First-principles data

KIn3C2 (potassium indium carbide) (Immm, No. 71) was studied in a learned potential, on a structure that the potential relaxed and DFT didn't, where its volume by a learned potential, on a structure that it relaxed and DFT didn't equals 22.76 Å³ per atom, its formation energy by a learned potential, on a structure that it relaxed and DFT didn't equals -0.081 eV per atom and its energy above rivals by a learned potential, on a structure that it relaxed and DFT didn't equals 32 meV per atom. Within r2SCAN meta-GGA, Ti6Nb21C26 (Fm-3m) is found to have a density of 7.10 g/cm³, an energy above competing phases of 12 meV/atom, a cohesive energy of 7.55 eV/atom and a states at Fermi level of 0.28 per eV per atom. RbTaNb2O8 (rubidium tantalum niobium oxide) (Cmmm, No. 65) was studied in r²SCAN+rVV10, where its net moment equals 0.00 μB/atom. The (100) surface of LiTlO2 (I41/amd) (against: TiO2) was studied in band alignment in G0W0 (on r²SCAN's bands) (remark: about 0.5 eV more on a face of like energy), where its ionisation energy by G0W0 equals 6.00 eV, its electron affinity by G0W0 equals 4.67 eV, its barrier for holes from rutile TiO2 by G0W0 equals -2.18 eV and its limiting barrier from rutile TiO2 by G0W0 equals -2.18 eV. Ca3PbSe4 (calcium lead selenide) (I4/mmm, No. 139) was studied in DD-r²SCANH with spin-orbit coupling, where its computed band gap equals 1.45 eV. Within r2SCAN meta-GGA, Bi8Ge3O18 (P1, No. 1) is found to have a shear modulus of 40 GPa and a Young's modulus of 97 GPa. ordered W0.5Mo0.5Se1.5S0.5 (P-6m2, No. 187) was studied in the study of doping limits (r²SCAN+rVV10, against HSE06's band edges), where its p-type doping limit above the valence-band top equals -2.18 eV and its n-type doping limit below the conduction-band bottom equals -2.22 eV. The (110) face of Ru2WAl intermetallic (Fm-3m, No. 225) was studied in r2SCAN meta-GGA, where its surface energy equals 2.09 J/m2. Experimentally, Tl3TaS4 (I-43m) has a band gap of 2.6 eV. Within HSE06 hybrid DFT, Tl3TaS4 (thallium tantalum sulfide) (I-43m, No. 217) is found to have a computed band gap of 3.27 eV. CuTaO3 (C2/m) was studied in DFT (PBEsol), where its bulk modulus equals 53 GPa. Within r2SCAN meta-GGA, HfNi4Zn intermetallic (F-43m, No. 216) is found to have a density of 10.64 g/cm³, an energy above competing phases of 21 meV/atom, a cohesive energy of 4.81 eV/atom and a states at Fermi level of 0.69 per eV per atom. Th2La6O8Te5 (I4/mmm, No. 139) was studied in r2SCAN meta-GGA, where its share of the equilibrium shape on its main form of face equals 85 %, its flatness of the equilibrium shape equals 10.56 and its elongation of the equilibrium shape equals 1.